Computed values

Ag2FeInO4 [C2/m]; N12; net magnetization: 0.0 μ_B/atom